Computed values

Q: What does r²SCAN+U give for Li6CoOF6 [C2/m]?
A: The CBM effective mass is 5.00 m_0.

Task: estimate the r²SCAN+rVV10 result for CsAg2Sc3Se6 [C2/m].
Answer: CBM effective mass 0.71 m_0

Task: estimate the r²SCAN result for Mg2FeH6 [Fm-3m].
Answer: CBM effective mass 0.91 m_0

Task: estimate the r²SCAN result for NaLi2USe4 [I4/mmm].
Answer: CBM effective mass 3.80 m_0